{"compound": "reactant complex of the gas-phase ligand exchange SiH3N(CH3)2 + AlH(CH3)2 → SiH4 + Al(N(CH3)2)(CH3)2", "system": "in the singlet electronic state", "method": "ωB97X-D3(BJ)", "entropy relative to the separated reactants at 298 K and 1 bar [J/(mol K)]": -197.0, "sum of Hirshfeld charges on the atoms of the first reactant [e]": 0.28}
{"compound": "reactant complex of the gas-phase reaction HfCpCl3 + cyclo[NHSiH2NHSiH2] → Hf(NHSiH2NHSiH2Cl)CpCl2", "system": "singlet; second reactant: a molecular model of a silazane ring of two Si; surface modeled: silicon nitride", "method": "ωB97X-D3(BJ)", "remark": "a structure keeps a stray imaginary mode", "entropy relative to the separated reactants at 298 K and 1 bar [J/(mol K)]": -195.6}